Computed values

compound; space group; case; functional; remark; surface energy per unit area [J m⁻²]
Cr11Mo5(001) surface; Pm, #6; -; r²SCAN+rVV10; -; 2.89
Ti3TlN; Pm-3m; (111) surface; PBEsol; -; 2.01
kesterite SnBeCu2S4(101) surface; -; -; r2SCAN; -; 0.53
NbI2Cl2(011) surface; Immm, #71; -; r²SCAN+rVV10; -; 0.13
Ir3Re(30-31) surface; P63/mmc, #194; -; r2SCAN; -; 3.01
Co4YSm(100) surface; F-43m, #216; -; r2SCAN; -; 1.46
InPtGe(331) surface; F-43m, #216; -; r²SCAN+rVV10; -; 1.13
Ga6Cs2Ge3Te14(10-11) surface; P-3m1, #164; -; r²SCAN+rVV10; -; 0.42
AlFe7(100) surface; Im-3m, #229; -; r2SCAN; -; 2.35
Co5Rh; Cm; (20-1) surface; PBEsol; -; 2.44
SrGa2As2; P2/m; (110) surface; r2SCAN; -; 0.64
PdCs3F5(201) surface; P4/mbm, #127; -; r²SCAN+rVV10; -; 0.35
NbZrB2(001) surface; Amm2, #38; -; r2SCAN; -; 2.27
Fe13Mn3(131) surface; Amm2, #38; -; r2SCAN; -; 2.35
iron trialuminide(001) surface; P42/mnm, #136; ISPIN = 1; r2SCAN; may be polar; 2.06
NiSnO3; R-3; (10-14) surface; r²SCAN+U; -; 1.26